First-principles data

We ran DFT (r2SCAN) on an oxygen vacancy in a Ti3AlC(001)/m-HfO2(001)/Ti3AlC(001) electrode stack (within the monoclinic HfO2 layer, d = 4.9 Å from the electrode's outermost plane, interface 1, 3 Hf neighbours, 7.5×10¹³ cm^-2) (remark: one site in one model; not checked against measurements) and found that its formation energy at the electrode's Fermi level (against O2 molecules) is 6.76 eV, its scavenging energy to move this site's O into the electrode (negative if favourable) (between the electrode's inner atoms) is 2.59 eV, its scavenging energy to move this site's O into the electrode (negative if favourable) (in a vacancy of C that the electrode already has) is 1.13 eV and its energy to move this site's O to the nearer interface (negative if favourable) is 1.17 eV.

We ran hybrid DFT (HSE06) on an N vacancy in a stack of monoclinic HfO2(010) between TiN(001) electrodes with 7.5 more O per nm² (in the electrode, 4.4 Å from interface 1, coordinated by 6 Ti, 9.4×10¹³ cm⁻²) (remark: one site in one model; not checked against measurements) and found that its formation energy at the electrode's Fermi level (against N2 molecules) is 2.74 eV.

We ran LAK on F on O's site in a stack of amorphous SiO2 between Ru(0001) electrodes with 1.1 more O per nm² (4.6 Å from the electrode's outer plane at interface 1, in the amorphous SiO2, at a site bonded to 2 Si, 10.5×10¹³ per cm²) (remark: one site in one model; includes a wider rearrangement of the stack; not checked against measurements) and found that its formation energy at the electrode's Fermi level (against F2 molecules and O2 molecules) is 1.96 eV.

When oxygen vacancy in W(110)/a-Al2O3/W(110) stack (in a-Al2O3, 7.2 Å from the outermost atomic plane of the electrode at interface 1, coordinated by 3 Al, 8.8×10¹³ cm⁻²) is calculated with DFT (r2SCAN) (remark: one site in one model; not checked against measurements), the formation energy at the electrode's Fermi level (against O2 molecules) is 6.64 eV and the scavenging energy to move this site's O into the electrode (negative if favourable) (between the electrode's inner atoms) is 6.95 eV.

When interstitial O in a stack of monoclinic HfO2(001) between TaC(001) electrodes (2.6 Å from the electrode's outer plane at interface 1, 7.5×10¹³ per cm²) is calculated with DFT-PBEsol (remark: one site in one model; the defect moves or rebonds away from this site; includes a wider rearrangement of the stack; not checked against measurements), the formation energy at the electrode's Fermi level (against O2 molecules) is -3.64 eV.

We ran LAK on Cl on O's site in a stack of orthorhombic Hf0.5Zr0.5O2 between TiN(111) electrodes with 5.6 more O per nm² (1.6 Å from the electrode's outer plane at interface 2, at a site bonded to 3 Ti + 1 Zr, 6.3×10¹³ per cm²) (remark: one site in one model; not checked against measurements) and found that its formation energy at the electrode's Fermi level (against Cl2 molecules and O2 molecules) is 4.68 eV.

We ran DFT-PBEsol on N_O in the W(110)/a-HfO2/W(110) stack with 6.2 excess O per nm² (N = 8.8×10¹³ cm⁻², 1.3 Å from the electrode's outermost plane at interface 1, site with 1 Hf and 2 W bonds) (remark: one site in one model; not checked against measurements) and found that its formation energy at the electrode's Fermi level (against N2 molecules and O2 molecules) is 1.90 eV.

When the N site occupied by Al in a stack of amorphous SiO2 between two TiN(001) contacts with an extra 1.7 O per nm² (2.0 Å from the electrode surface plane at interface 1, coordinated by 5 Ti, 8.6×10¹³ cm⁻²) is calculated with LAK (remark: one site in one model; the defect moves or rebonds away from this site; not checked against measurements), the formation energy at the electrode's Fermi level (against fcc Al and N2 molecules) is 2.78 eV.

When interstitial F in a stack of orthorhombic Hf0.5Zr0.5O2 between W(001) electrodes with 6.0 more O per nm² (2.5 Å from the outermost atomic plane of the electrode at interface 1, 7.5×10¹³ cm⁻²) is calculated with hybrid DFT (HSE06) (remark: one site in one model; the defect moves or rebonds away from this site; includes a wider rearrangement of the stack; not checked against measurements), the formation energy at the electrode's Fermi level (against F2 molecules) is -5.04 eV.

When C substituting for N in a TiN(001)/monoclinic ZrO2(010)/TiN(001) stack carrying 5.5 extra O atoms per nm² (interface 1, first electrode layer from the oxide, 5 titanium neighbours, N = 9.2×10¹³ cm⁻²) is calculated with LAK (remark: one site in one model; not checked against measurements), the formation energy at the electrode's Fermi level (against graphite and N2 molecules) is 2.38 eV.

We ran DFT (r2SCAN) on H replacing O in the TaN(001) / a-HfO2 / TaN(001) stack (N = 8.0×10¹³ cm⁻², 1.7 Å from the electrode's outermost plane at interface 1, site with 3 Hf and 1 Ta bonds) (remark: one site in one model; not checked against measurements) and found that its formation energy at the electrode's Fermi level (against H2 molecules and O2 molecules) is 5.70 eV.

When N on O's site in a stack of amorphous Al2O3 between TiN(001) electrodes with 5.2 more O per nm² (9.0 Å from the electrode's outer plane at interface 1, in the amorphous Al2O3, at a site bonded to 3 Al, 8.6×10¹³ per cm²) is calculated with hybrid DFT (HSE06) (remark: one site in one model; not checked against measurements), the formation energy at the electrode's Fermi level (against N2 molecules and O2 molecules) is 5.04 eV.